Calculated properties

1. NbO2 in C2/m, +1.2% biaxial strain in the (100) plane: PBEsol density of states within about 0.4 eV of the Fermi level 0.314 states/eV per atom, energy relative to the unstrained cell 2.347 meV/atom, mean in-plane stress, positive in tension 2.409 GPa
2. HoPtBi in P4₂/mmc, #131: SevenNet-0 (machine-learned potential) energy of formation -0.84 eV per atom
3. Ba₂MgCrO₆ in P4/mmm, #123: CHGNet 0.3.0 (machine-learned potential) elastic constant C44 45.37 GPa, Poisson's ratio (Hill average) 0.304, longitudinal speed of sound in a polycrystal 5.170 km/s, transverse speed of sound in a polycrystal 2.743 km/s, elastic Debye temperature 382.8 K
4. RbLaTiO₄ in I4mm, #107, -0.8% biaxial strain in the (100) plane: PBEsol calculated smallest direct gap 2.510 eV